an N dangling bond plus added H (two Si back-bonds) near the Si3N4/GaN polar-face interfaces (5.4 Å into the amorphous Si3N4 from interface 1, the Ga face, (0001), of GaN against Si3N4) was studied in r2SCAN (remark: one site in one model; this method missed its lab check), where its equilibrium N-H bond length, charge state 0 equals 1.009 Å, its nitrogen–hydrogen harmonic stretching wavenumber, charge state 0 equals 3560 cm^-1, its anharmonic N-H stretch vibration wavenumber, q = 0 equals 3405 cm^-1, its harmonic N–D stretching frequency, charge state 0 equals 2601 cm^-1 and its anharmonic fundamental N–²H stretch wavenumber, charge state 0 equals 2518 cm^-1. Within r2SCAN, Si on Ga's site with added H near the interface of Al2SiO5 on GaN(0001) (3.5 Å into the GaN from interface 1, the Ga face, (0001), of GaN against Al2SiO5) (remark: one site in one model; the passivant doesn't stay bonded at the defect; this method missed its lab check) is found to have an equilibrium N-H bond length, charge state +2 of 1.015 Å, a nitrogen–hydrogen harmonic stretching wavenumber, charge state +2 of 3480 cm^-1, an anharmonic N-H stretch vibration wavenumber, q = +2 of 3327 cm^-1, a harmonic N–D stretching frequency, charge state +2 of 2543 cm^-1 and an anharmonic fundamental N–²H stretch wavenumber, charge state +2 of 2460 cm^-1.